Computed values

| formula | space group | theory | mass per unit volume [g/cm3] | energy above the lowest-energy combination of other phases [meV/atom] | cohesive energy of the solid [eV atom⁻¹] | density of states at the Fermi level [per eV per atom] |
|---|---|---|---|---|---|---|
| tetragonal VPd₆Ga | P4/mmm, #123 | DFT-r2SCAN | 10.80 | 1 | 4.41 | 0.60 |